First-principles data

Sb in I4/mmm by LDA => DOS near EF (about ±0.2 eV) 0.651 states/eV per atom, ⟨vF⟩ 14.24 10⁵ m/s
TaRh in P4/mmm by PET-OMAD-S (machine-learned potential) => bulk modulus K 235 GPa